r²SCAN predicts that Al-segregated Ru(0001)/TaN(0001) coincidence interface, with TaN in the WC prototype and N-terminated (solute coverage 1 atom per 1.01 nm², 16:13 coincidence cell, 13.9° rotation, TaN strained 2.2% and 2.2%) (remark: not checked against measurements; an idealized interface, with no sites tried inside the TaN) has a segregation energy from a substitutional site in bulk Ru (negative if bound) (most stable site) of -0.96 eV.

PBEsol gives Hf at the coincidence interface of Ru(0001) with β-Si3N4(0001) (solute coverage 1 atom per 1.58 nm², 25:3 coincidence cell, 30° rotation, Si3N4 strained 2.6% and 2.6%) (remark: not checked against measurements; an idealized interface, with no sites tried inside the Si3N4) a segregation energy from a substitutional site in bulk Ru (negative if bound) (most stable site) of -1.90 eV.

RPBE gives Ni at the (10-13)[1-210] symmetric tilt grain boundary in hcp Ru (one solute atom per 0.67 nm²) (remark: the same calculation in r2SCAN missed its lab check) a segregation energy from a substitutional site in bulk Ru (negative if bound) (most stable site) of -0.41 eV.

r²SCAN predicts that magnesium at the coincidence-lattice interface between Ru(0001) and the O-terminated (0001) face of α-quartz SiO2 (solute replacing the most compressed Ru atom, one per 0.82 nm², 13:4 surface-cell coincidence, 13.9° rotation, strain on SiO2 -0.9% and -0.9%) (remark: not checked against measurements; an idealized interface, with no sites tried inside the SiO2; a lower, rearranged form isn't counted; the solute relaxes over 1 Å off that site) has a segregation energy from a substitutional site in bulk Ru (negative if bound) of -2.03 eV.